Compound & Space group & System & Functional & Average distance between the defect Si atom and 2 neighboring N atoms [Å] \\
\hline
boron nitride & F4̄3m, No. 216 & complex of a vacancy on the B sublattice and Si incorporated on the B sublattice, Cs geometry, charge q = 0 & PBEsol at r²SCAN's lattice & 1.671 \\